crystal; space group; theory; resistivity–mean free path product along the worst axis [×10⁻¹⁶ Ω m²]
LaAuSn2; Immm, #71; r2SCAN; 38.7
Rh7SnBi2Te2; C2/m; r2SCAN; 89.0
Mn2Rh3In; Cmmm; r2SCAN; 50.7
LaCuAgZn3; P-6m2, #187; r2SCAN; 12.7
Rb2Mg5Tl3; I4/mmm, #139; r2SCAN; 63.8
Ca2Cu6P5; I4/mmm, #139; r2SCAN; 55.5
Sc2MgIr3; Cmmm; r2SCAN; 12.5
AuZn2Ga; P2_1/m, #11; r2SCAN; 13.6